DFT results

At the DD-r2SCAN level, a Cd-for-Ga substitution in monoclinic Ga2O3 (Ga site with 6 O ligands, mean bond length 2.00 Å, net spin moment 1 μB when the charge is 0 and 0 μB when it is -1) (remark: such values missed their lab check) shows a vertical emission energy for radiative capture of an electron by the defect in charge state 0 of 2.70 eV and a vertical photoionization energy for electron emission from charge state -1 of 4.82 eV.
According to HISS, C on Al's site next to a vacancy of O in α-Al2O3 (space group R-3c) (net spin 0 μB at charge +3 and 1 μB at charge +2, in a metastable form at charge +3) (remark: one charge is never the lowest (negative U); such values missed their lab check) has a vertical emission energy for radiative capture of an electron by the defect in charge state +3 of 3.03 eV, a vertical photoionization energy for electron emission from charge state +2 of 8.09 eV, a vertical transition energy for radiative hole capture, initial charge state +2 of 1.36 eV and a Franck-Condon photoionization energy for hole release from charge +3 of 6.42 eV.
According to hybrid DFT (HSE06), B on Si's site next to Si on N's site in beta-Si3N4 (space group P63/m) (on the N site with 3 Si neighbours at a mean 1.73 Å, net spin 1 μB at charge -1 and 0 μB at charge -2, in a metastable form at charge -2) (remark: one charge is never the lowest (negative U); the same atoms are lower as another defect; such energies were too low in their lab check) has a vertical emission energy for radiative capture of an electron by the defect in charge state -1 of 0.09 eV, a vertical photoionization energy for electron emission from charge state -2 of 1.53 eV, a vertical transition energy for radiative hole capture, initial charge state -2 of 4.24 eV and a Franck-Condon photoionization energy for hole release from charge -1 of 5.67 eV.
According to DFT (r2SCAN), a Na-for-In substitution in cubic InP (space group F-43m, no. 216) (total spin moment of 1 μB in the -1 charge state and 0 μB in the -2 charge state) (remark: such energies were too low in their lab check) has a vertical emission energy for radiative capture of an electron by the defect in charge state -1 of 0.50 eV and a Franck-Condon photoionization energy for hole release from charge -1 of 0.53 eV.
At the DFT (r2SCAN) level, the O self-interstitial in rutile SnO2 (space group P4_2/mnm, no. 136) (total spin moment of 1 μB in the +1 charge state and 0 μB in the 0 charge state) (remark: one charge would lose its carrier to a band; such energies were too low in their lab check) shows a vertical emission energy for radiative capture of an electron by the defect in charge state +1 of 0.31 eV and a Franck-Condon photoionization energy for hole release from charge +1 of 1.47 eV.
At the hybrid DFT (HSE06) level, the Te–B complex (Te_Si–B_Si) in diamond cubic Si (space group Fd-3m, no. 227) (total spin moment of 0 μB in the +1 charge state and 1 μB in the 0 charge state) (remark: depends on the cell's size; such energies were too low in their lab check) shows a vertical emission energy for radiative capture of an electron by the defect in charge state +1 of 0.07 eV, a vertical photoionization energy for electron emission from charge state 0 of 0.12 eV, a vertical transition energy for radiative hole capture, initial charge state 0 of 1.02 eV and a Franck-Condon photoionization energy for hole release from charge +1 of 1.06 eV.
According to DFT (r2SCAN), the vacancy–P complex (V_C–P_C) in 4H-SiC (hexagonal and quasi-cubic C sites, net spin 1 μB at charge +2 and 0 μB at charge +1, metastable configuration at charge +2) (remark: such energies were too low in their lab check) has a vertical emission energy for radiative capture of an electron by the defect in charge state +2 of 1.38 eV, a vertical photoionization energy for electron emission from charge state +1 of 2.49 eV, a vertical transition energy for radiative hole capture, initial charge state +1 of 0.12 eV and a Franck-Condon photoionization energy for hole release from charge +2 of 1.23 eV.
At the HISS level, the vacancy–N complex (V_As–N_As) in zinc-blende GaAs (N↑ − N↓ equivalent to 1 μB at q = 0 and 0 μB at q = -1, higher-lying local minimum at q = 0) (remark: one charge is never the lowest (negative U); such values missed their lab check) shows a vertical emission energy for radiative capture of an electron by the defect in charge state 0 of 0.14 eV, a vertical photoionization energy for electron emission from charge state -1 of 1.49 eV, a vertical transition energy for radiative hole capture, initial charge state -1 of 0.23 eV and a Franck-Condon photoionization energy for hole release from charge 0 of 1.58 eV.